Task: estimate the PBE0-D3(BJ)//ωB97X-D3(BJ) result for the dissociation of RhCl(PF3) into Rh(PF3) and Cl in the gas phase (remark: not checked against measurements; a ground state's spin is unsure).
Answer: bond cleavage energy at 0 K 3.25 eV

Q: What does DFT (r2SCAN) give for an O atom (bonded to 3 In; 3.46 Å from the defect) at an O vacancy holding one H (charge +1; as H on metal; the missing O was bonded to 3 In and 1 Zn; nearest metals In at 2.1 Å, In at 2.2 Å, Zn at 2.4 Å, In at 2.8 Å and In at 3.4 Å) in amorphous In-Ga-Zn-O (In:Ga:Zn = 10:1:1) (remark: not checked against measurements; a learned potential made the glass; without the cell's charged background, about 0.2 eV higher per unit of positive charge; with the core hole its sign may differ)?
A: The O 1s XPS binding energy shift (initial-state approximation) referenced to the mean of all O sites in the defect-free film is 0.27 eV and the initial-state contribution to the O 1s binding energy shift, referenced to the same atom with no defect present is 0.26 eV.

Q: What does r²SCAN-D4//ωB97X-D3(BJ) give for the dissociation of TaCl2(OH) into TaCl(OH) and Cl in the gas phase (remark: not checked against measurements; a ground state's spin is unsure)?
A: The bond cleavage energy at 0 K is 4.96 eV.

Q: What does PBE0-D3(BJ) give for gaseous InPh3?
A: The molecular dipole is 0.00 D, the energy of the highest occupied molecular orbital is -7.14 eV, the calculated E_gap (HOMO-LUMO) is 5.53 eV, the vibrational zero-point energy is 711.4 kJ/mol, the standard molar entropy S°_m(298 K) is 553 J/(mol K) and the harmonic vibrational frequency of the most intense IR band is 723 cm-1.